TaNbSnC [P-3m1], (0001) surface by the study of adsorption in HSE06+D4 (starting from r2SCAN's structures) => adsorption energy of H by HSE06+D4 0.04 eV